CdZn3O4 (space group Pmn21), Ni on Zn's site, site 2a at 0 0.82 0.5 by r2SCAN with HSE06 band edges (remark: further charges may be stable) → number of unpaired electrons per defect of charge +1 3, number of unpaired electrons per defect of charge 0 2
Mg3ZnO4 (space group Pmmm), Li on Zn's site, in the growth that favours it most by r2SCAN with HSE06 band edges (remark: further charges may be stable) → defect formation energy with EF halfway between the VBM and CBM -0.82 eV
CuMn(PO4)2(011) slab (space group P21/m, monoclinic), outermost layer O, subsurface Cu and O, from the bulk band edges by r2SCAN → IP 8.20 eV
LaTa3O9 (space group Pnma, orthorhombic), Mg dopant on a La site (MgLa) by r2SCAN with HSE06 band edges (remark: further charges may be stable) → number of unpaired electrons per defect of charge +1 0.00, number of unpaired electrons per defect of charge 0 1, number of unpaired electrons per defect of charge -1 0.00
Mg3ZnTe4 (space group P-43m, cubic), Te-on-Zn antisite (TeZn) by r2SCAN+rVV10 with HSE06 band edges → E(+2/+1) - E_VBM 0.34 eV, E_CBM - E(+2/+1) 2.48 eV, E(+1/0) - E_VBM 0.75 eV, E_CBM - E(+1/0) 2.07 eV, E(0/-1) - E_VBM 1.83 eV, E_CBM - E(0/-1) 1.00 eV
RuSbS (space group P21/c), O on S's site, in the growth that favours it most by r2SCAN with HSE06 band edges (remark: further charges may be stable) → defect formation energy with EF halfway between the VBM and CBM 1.44 eV
LaAlGe(001) slab (space group I41md, tetragonal), outermost layer half a layer of La, subsurface Ge and, on the other side, outermost layer half a layer of La, subsurface Al by r2SCAN → average surface energy 1.26 J/m2, average isotropic surface stress (positive = tensile) 1.0 N/m
AgAuCl4 (space group C2/c, monoclinic), S dopant on a Cl site (SCl), site 8f at 0.12 0.02 0.41, in equilibrium with the phases into which the crystal would decompose by r2SCAN+rVV10 with HSE06 band edges → defect formation energy with EF halfway between the VBM and CBM 0.90 eV
KNaTe (space group Pnma, orthorhombic), N dopant on a Te site (NTe) by r2SCAN+rVV10 with HSE06 band edges → emission FWHM at 300 K for hole capture in charge state -1 0.40 eV
Cs2PdSb2(110) slab (space group Cmcm, orthorhombic), outermost layer Cs, subsurface Sb and Cs by r2SCAN+rVV10 → Cs surface-atom displacement along the outward normal, referenced to the slab center -0.35 Å
Li3NdBi2(10-10) slab (space group P-3m1, trigonal), outermost layer Li (out of LiBi), subsurface Bi (out of LiBi) and LiNd by r2SCAN → surface energy per unit area 0.71 J/m2
ZnAl2Te4(110) slab (space group I-4, tetragonal), outermost layer half a layer of AlTe2, subsurface Te by r2SCAN+rVV10 → surface energy per unit area 0.64 J/m2